rev-vdW-DF2//r2SCAN+rVV10 run on bare Cu(111) surface, reaction HfCl4 → HfCl3* + Cl* at a full inhibitor layer of pyridine (bound by pyridine → C5H4N* + ½ H2; 4.7 per nm²), supercell area of 1.48 nm² (remark: not checked against measurements; the inhibitors move aside, over an unknown barrier) finished: saddle-point energy relative to the isolated reactants = 0.82 eV, reaction barrier from the adsorbed state = 1.16 eV, change in transition-state energy on inhibition, inhibited minus uninhibited, most favourable site on each surface = 1.46 eV, adsorbed-product state energy with respect to the isolated reactants = 0.66 eV
optB88-vdW//r2SCAN+rVV10 run on amorphous Si3N4 with 4.3 NH2 and 4.3 NH per nm², reaction [C2H2N3]* + HfCp(NMe2)3 → NMe2* + [C2H2N3]Hf(C5H5)(NMe2)2 (HfCp(NMe2)3 = (cyclopentadienyl)tris(dimethylamido)hafnium) at a full inhibitor layer of 1,2,4-triazole (bound by triazole + NH2* → C2H2N3* + NH3; 3.4 per nm²), 1.16 nm² cell (remark: not checked against measurements; from a constrained structure, not a true saddle; its edge-sharing tetrahedra may be unusually reactive; one patch of a glass that a learned potential made; the slab has a lower form) finished: saddle-point energy relative to the isolated reactants = 0.12 eV, reaction barrier from the adsorbed state = 1.18 eV
r2SCAN+rVV10 run on pristine (100) surface of TiN, reaction Ru(chd)(CO)3 → C9H7O3Ru* + H* (by C-H scission, on the surface's metal atoms; Ru(chd)(CO)3 = tricarbonyl(1,3-cyclohexadiene)ruthenium) at a full inhibitor layer of butylphosphonic acid (bound by BuPO3H2 → PC4H10O3* + ½ H2; 5.6 per nm²), supercell area of 1.78 nm² (remark: not checked against measurements; a surface atom is drawn up, over an unknown barrier; from a constrained structure, not a true saddle; its electronic state is in doubt) finished: saddle-point energy relative to the isolated reactants = 9.36 eV, reaction barrier from the adsorbed state = 9.73 eV, change in transition-state energy on inhibition, inhibited minus uninhibited, most favourable site on each surface = 9.71 eV
r2SCAN+rVV10 run on a-Al2O3 with a surface OH coverage of 7.2 per nm², reaction HCOOH → O2CH* + H* (by O-H scission), supercell area of 1.11 nm² (remark: this method missed its lab check on barriers; one patch of a glass that a learned potential made; the slab has a lower form) finished: saddle-point energy relative to the isolated reactants = -1.12 eV
r2SCAN+rVV10 run on bare W(110), reaction [C5H14NSi]* + AlMe3 → Me* + [C5H14NSi]AlMe2* (AlMe3 = trimethylaluminium) at a full inhibitor layer of (dimethylamino)trimethylsilane (bound by SiMe3(NMe2) → SiC5H14N* + ½ H2; 2.0 per nm²), 1.48 nm² cell (remark: not checked against measurements; from a constrained structure, not a true saddle) finished: saddle-point energy relative to the isolated reactants = -0.36 eV, reaction barrier from the adsorbed state = 0.16 eV
optB88-vdW//r2SCAN+rVV10 run on methylated amorphous SiO2 (a model of SiOCH), with 2.8 Si-CH3 and 1.4 OH per nm², reaction O-H* + Mo(C6H6)2 → O-Mo(C6H6)(C6H6·H)*, 1.45 nm² cell (remark: r2SCAN+rVV10 missed its lab check on barriers; a lower path may exist; a structure isn't fully relaxed; one patch of a glass that a learned potential made; the slab may have a lower form) finished: saddle-point energy relative to the isolated reactants = 0.47 eV
r2SCAN+rVV10 run on a-HfO2 with a surface OH coverage of 6.7 per nm², reaction [C2H3O2]* + HfCp2Me2 → Me* + [C2H3O2]Hf(C5H5)2Me* (HfCp2Me2 = bis(cyclopentadienyl)dimethylhafnium) at a full inhibitor layer of acetic acid (bound by AcOH + OH* → C2H3O2* + H2O; 6.7 per nm²), less one molecule per cell,, supercell area of 1.19 nm² (remark: not checked against measurements; an unconfirmed saddle; one patch of a glass that a learned potential made) finished: saddle-point energy relative to the isolated reactants = 0.82 eV, reaction barrier from the adsorbed state = 1.55 eV
HSE06-D3(BJ)//r2SCAN+rVV10 run on a-TiO2 with a surface OH coverage of 4.1 per nm², reaction O-H* + MoCl5 → O-MoCl4* + HCl at a full inhibitor layer of (dimethylamino)trimethylsilane (bound by SiMe3(NMe2) + H* → SiC3H9* + C2H7N; 3.4 per nm²), less one molecule per cell,, supercell area of 1.46 nm² (remark: not checked against measurements; one patch of a glass that a learned potential made) finished: saddle-point energy relative to the isolated reactants = -0.31 eV, reaction barrier from the adsorbed state = 0.76 eV, change in transition-state energy on inhibition, inhibited minus uninhibited, most favourable site on each surface = 0.81 eV, adsorbed-product state energy with respect to the isolated reactants = -1.68 eV, reaction energy from the separated reactants to the separated products = -1.36 eV